- MnGa2SeS3 (P1): r2SCAN phonon cutoff frequency 375 cm-1, highest zone-center longitudinal optical phonon frequency 375 cm-1, arithmetic mean of the phonon frequencies 206 cm-1, Debye temperature θ<sub>D</sub> from the average phonon frequency 395 K, largest phonon band gap 30 cm-1, zero-point vibrational energy (ZPVE) 38.3 meV atom⁻¹